First-principles data

[r2SCAN] O vacancy near the interface of monoclinic HfO2(001) on amorphous SiO2, 0.2 Å from interface 1 in m-HfO2 (remark: one site in one model; the same calculation in HSE06 missed its lab check): thermodynamic transition level ε(0/-1) referenced to the valence band maximum of monoclinic HfO2 = 4.47 eV